First-principles data

When an O atom (neighbours Ga at 1.89 Å (which has 5 O), Zn at 1.94 Å (4 O), Zn at 1.95 Å (4 O); 2.92 Å from the defect) at interstitial H (charge -1; as H on metal; nearest metals Zn at 1.6 Å, Zn at 1.7 Å, In at 2.3 Å, Ga at 3.3 Å and Zn at 3.5 Å) in amorphous InGaZnO4 of low density (5.53 g/cm³) is calculated with r2SCAN (remark: not checked against measurements; a learned potential made the glass; usually not the lowest form at this charge; without the cell's charged background, about 0.2 eV higher per unit of positive charge; with the core hole its sign may differ), the O 1s BE shift (initial state only) vs. mean O BE of the defect-free film is -0.22 eV and the initial-state oxygen 1s core-electron binding energy minus that of the same atom without the defect is -0.58 eV.
We ran RPBE on the Cr–vacancy pair in body-centered cubic Mo (at the energy minimum of the migration path) (remark: a rival form or path lies close; the same calculation in PBEsol missed its lab check) and found that its relaxation volume is -9.5 Å³.
When the gas-phase dissociative ionization e⁻ + Ir(CO)(PMe3) → Ir(CO)⁺ + PMe3 + 2 e⁻ is calculated with PBE0-D3(BJ)//ωB97X-D3(BJ) (remark: not checked against measurements), the thermodynamic threshold energy at 0 K is 10.99 eV.
We ran PBE0-D3(BJ)/SMD//B3LYP-D4 on the aqueous cleavage of the Si-O bond of Si(OH)2F-OSi(OH)3 (a cluster model of SiO2) by water (helped by acetic acid) (3 further explicit waters, etchant at 1 mol/L, associative path) (remark: this method missed its lab check; the change with temperature is unreliable) and found that its log10 of the per-bond transition state theory rate in s⁻¹ at 80 °C in 1 M etchant is 3.6.